Calculated properties

With HSE06 hybrid DFT, we obtain for C_O near the a-SiO2/a-InGaZnO4 interface (model 2) (2.0 Å into the amorphous InGaZnO4 from interface 1) (remark: one site in one model; a metastable level; the glass itself may hold the carrier; a nearby site is lower; a lower state of another sort isn't counted; includes a wider rearrangement of the stack; this method missed its lab check) a +2/+1 CTL referenced to the VBM of amorphous InGaZnO4 of 2.28 eV.